DFT results

B1 Hf3 N1 in R3m was studied in MACE-MPA-0 (machine-learned potential), where its lowest optical phonon at the zone centre (negative if imaginary) equals 77.25 cm⁻¹. Ge1 Si5 Sn2 in Cmm2 was studied in LDA, where its volume equals 22.8 Å³/atom. Within PET-OMAD-S (machine-learned potential), Si1 Ti3 Zn2 Zr3 in P-62m is found to have a volume of 17.6 Å³/atom. As1 Ni1 Se1 in Pmn21 was studied in r2SCAN+rVV10, where its formation energy equals -0.34 eV/atom. CaTlN in P4/nmm was studied in PET-OMAD-S (machine-learned potential), where its shear modulus (Hill average) equals 43.35 GPa, its Young's modulus (Hill average) equals 107.1 GPa, its elastic constant C11 equals 116.3 GPa, its elastic constant C12 equals 39.27 GPa, its elastic constant C13 equals 29.19 GPa and its elastic constant C33 equals 186.7 GPa. Sr3AsBi in Pmmn was studied in PBEsol, where its formation energy equals -1.03 eV/atom. Br2 Cl1 Cs2 Hg2 I3 in Pm was studied in r2SCAN, where its mean electronic relative permittivity equals 3.323 and its long-wavelength refractive index (mean over directions) equals 1.823. Pt3 S2 Se4 in Cm was studied in HSE06+D3(BJ), where its calculated band gap equals 0.35 eV. Within HSE06, Ag1 B1 Se2 in I-42d (remark: doubtful) is found to have a hole mass (harmonic mean over directions) of 0.368 m_e. Hg1 Mg1 Se1 Te3 Zn2 in Cm was studied in HSE06, where its formation energy equals -0.68 eV/atom. Sr1 Zn1 in Cmcm was studied in r2SCAN, where its electron-phonon coupling constant λ equals 0.558 and its electrons' mean free path at 300 K equals 5.011 nm. CuC2NH2Br in P-1 (+2.4% biaxial strain in the (010) plane) was studied in rVV10 (remark: without LO-TO splitting), where its highest zone-center phonon equals 3108 cm-1. Cu2 S4 Si1 Sr1 in I-42m was studied in PET-OMAD-S (machine-learned potential) (remark: without LO-TO splitting), where its highest zone-center phonon equals 516 cm-1. Within GW (G0W0 from r2SCAN), Al1 Cu1 S1 Te1 in Cc (+2% biaxial strain in the (001) plane) is found to have a calculated band gap of 2.12 eV. Within r2SCAN, Al3 C2 Ga1 O2 in Fmm2 (-1.6% uniaxial strain along [010]) is found to have a lowest optical phonon at the zone centre (negative if imaginary) of 173.7 cm⁻¹, a mean electronic relative permittivity of 5.176 and a long-wavelength refractive index (mean over directions) of 2.275. Au1 Ca1 Cu1 Si2 in I-4m2 was studied in PBEsol, where its resistivity times mean free path, ρλ (in the basal plane) equals 15.45 10⁻¹⁶ Ω m², its resistivity times mean free path, ρλ (along c) equals 12.08 10⁻¹⁶ Ω m², its Poisson's ratio (Hill average) equals 0.290, its longitudinal speed of sound in a polycrystal equals 5.013 km/s, its transverse speed of sound in a polycrystal equals 2.727 km/s and its elastic Debye temperature equals 351.4 K. Within r2SCAN, Ag2 S3 Se1 Sn1 Zn1 in Cm is found to have a hole mass (harmonic mean over directions) of 0.286 m_e. Within PBEsol, Fr1 Te2 Y1 in P63/mmc (remark: without LO-TO splitting) is found to have a highest zone-center phonon of 187 cm-1. Cu3 Ta4 in P6/mmm was studied in HSEsol, where its calculated band gap equals 0.00 eV. Within r2SCAN, LaHfNbO6 in P-31c (-0.5% biaxial strain in the (0001) plane) is found to have a lattice constant a of 5.366 Å, a lattice constant c of 10.29 Å, a density of 6.550 g/cm³, a mean distance to the nearest neighbour of 2.052 Å, a shortest distance from Hf to its first shell of neighbours of 2.073 Å and a longest distance from Hf to its first shell of neighbours of 2.073 Å. dicobalt nitride in Pnnm (+0.8% biaxial strain in the (001) plane) was studied in PBEsol, where its lowest optical phonon at the zone centre (negative if imaginary) equals 104.8 cm⁻¹. Sc2AlN3 in P21/m was studied in PET-OMAD-S (machine-learned potential) (remark: without LO-TO splitting), where its highest zone-center phonon equals 707 cm-1. Within PBEsol, Cr7 Nb1 in I4/mmm is found to have a calculated band gap of 0.00 eV. Sc4InGaN6 in P2/m was studied in HSE06, where its calculated band gap equals 1.99 eV.